elemental silicon-I, Al–Fe defect pair (Al<sub>Si</sub>–Fe<sub>i</sub>), charge 0, spin 3/2, about Cs symmetry, nucleus: Si with 3 Si at 2.34 to 2.35 Å, 1 Al at 2.47 Å and 1 Fe at 2.76 Å, 2.76 Å from the atom with the most spin, mean of 2 alike by DD-PBE0 on HSE06 geometries (remark: the isotropic part lacks core polarization) -> ²⁹Si isotropic hf coupling (A<sub>xx</sub> + A<sub>yy</sub> + A<sub>zz</sub>)/3 -11.3 MHz, axial spin-dipolar term b of the ²⁹Si A-tensor (A∥ = a<sub>iso</sub> + 2b) -0.80 MHz